regular O atom (as a self-trapping site) near the interface of amorphous HfO2 on amorphous SiO2, 4.6 Å into the amorphous HfO2 from interface 2, at a site bonded to 2 Hf, Fermi level at the VBM of amorphous HfO2 / r²SCAN (remark: one site in one model; not checked against measurements) / E_f(0) vs. as-built neutral site: 0.00 eV